DFT results

Q: What does HSE06 on r²SCAN geometries give for a Ga atom (bonded to 4 O; 2.79 Å from the defect) at an O vacancy holding one H (charge +1; as H on metal; the missing O was bonded to 3 Ga; nearest metals Ga at 1.6 Å, Ga at 2.8 Å, Ga at 2.9 Å, In at 3.1 Å and Ga at 3.5 Å) in a-In-Ga-O (cation ratio In:Ga = 1:2) (remark: such values missed their lab check; a learned potential made the glass)?
A: The nuclear quadrupole coupling constant C_Q of ⁷¹Ga is 13.8 MHz.

Q: What does LAK on r²SCAN geometries give for a Ga atom (bonded to 4 O; 2.44 Å from the defect) at interstitial H (charge +1; as a hydroxyl; nearest metals Ga at 2.4 Å, Ga at 2.5 Å, Ga at 2.6 Å, In at 2.8 Å and Zn at 2.8 Å) in amorphous mixed oxide of indium, gallium and zinc in the atomic proportions 2:3:1 (remark: such values missed their lab check; a learned potential made the glass)?
A: The nuclear quadrupole coupling constant C_Q of ⁷¹Ga is 22.0 MHz.

Q: What does DFT-r2SCAN give for a Ga atom (bonded to 4 O; 3.85 Å from the defect) at an O vacancy holding one H (charge +1; as H on metal; the missing O was bonded to 2 Ga and 1 Zn; nearest metals Ga at 2.0 Å, Ga at 2.0 Å, Zn at 2.6 Å, Ga at 3.1 Å and Ga at 3.3 Å) in a-Ga-Zn-O (cation ratio Ga:Zn = 5:1) (remark: such values missed their lab check; a learned potential made the glass)?
A: The nuclear quadrupole coupling constant C_Q of ⁷¹Ga is 20.5 MHz and the asymmetry parameter η of the electric field gradient tensor is 0.67.

Q: What does DFT-r2SCAN give for a Ga atom (bonded to 5 O; 3.41 Å from the defect) at an O vacancy (charge 0; the missing O was bonded to 1 In and 2 Ga; nearest metals Ga at 1.8 Å, In at 1.8 Å, Ga at 2.6 Å, Ga at 3.3 Å and Ga at 3.3 Å) in amorphous mixed oxide of indium, gallium and zinc in the atomic proportions 1:4:1 (remark: such values missed their lab check; a learned potential made the glass; the sign means little, as η is near 1)?
A: The nuclear quadrupole coupling constant C_Q of ⁷¹Ga is 18.0 MHz and the asymmetry parameter η of the electric field gradient tensor is 0.91.

Task: estimate the LAK on r²SCAN geometries result for a Ga atom (bonded to 5 O; 2.47 Å from the defect) at interstitial H (charge +1; as a hydroxyl; nearest metals Ga at 2.3 Å, Ga at 2.5 Å, Ga at 2.5 Å, Ga at 2.7 Å and Ga at 3.2 Å) in amorphous In-Ga oxide (In:Ga = 1:5) (remark: such values missed their lab check; a learned potential made the glass; the sign means little, as η is near 1).
Answer: nuclear quadrupole coupling constant C_Q of ⁷¹Ga 15.8 MHz

Q: What does DFT-r2SCAN give for a Ga atom (bonded to 4 O; 3.86 Å from the defect) at an O vacancy (charge 0; the missing O was bonded to 2 Ga and 1 Zn; nearest metals Ga at 1.5 Å, Ga at 1.5 Å, Zn at 2.3 Å, Ga at 2.9 Å and Ga at 3.3 Å) in a-Ga-Zn-O (cation ratio Ga:Zn = 2:1) (remark: such values missed their lab check; a learned potential made the glass)?
A: The nuclear quadrupole coupling constant C_Q of ⁷¹Ga is 15.2 MHz and the asymmetry parameter η of the electric field gradient tensor is 0.31.

Q: What does HSE06 on r²SCAN geometries give for a Ga atom (bonded to 5 O at 1.82 to 2.18 Å) in amorphous Ga2O3 (no defects, quench #7) (remark: such values missed their lab check; a learned potential made the glass)?
A: The nuclear quadrupole coupling constant C_Q of ⁷¹Ga is -21.5 MHz.